| Crystal | Symmetry | Functional | Stiffness matrix element C11 [GPa] | Stiffness matrix element C12 [GPa] | Stiffness matrix element C13 [GPa] | Stiffness matrix element C33 [GPa] | Stiffness matrix element C44 [GPa] |
|---|---|---|---|---|---|---|---|
| IrPd2NiGe2 | P-4m2 | SevenNet-0 (machine-learned potential) | 163.3 | 136.5 | 139.9 | 272.1 | -8.26 |